Computed values

| Crystal | Space group | Case | Method | Result |
|---|---|---|---|---|
| Ga₃PAsSb | Cm, No. 8 | lattice parameters set to In₃PAsSb values | HLE17 | calculated band gap 0.00 eV |
| W₄Se₅Te₃ | P3m1, No. 156 | - | rVV10 | compression modulus 47 GPa |
| K₂GaYO₄ (potassium gallium yttrium oxide) | P2/m, No. 10 | lattice parameters set to K₂GaInO₄ values | r2SCAN | lowest q = 0 optical phonon frequency ν_opt (minus sign if imaginary) 107.2 cm^-1 |
| Ta2CrFe | Fm-3m | +1% biaxial strain in the (001) plane | r2SCAN | average volume per atom 14.4 Å³/atom |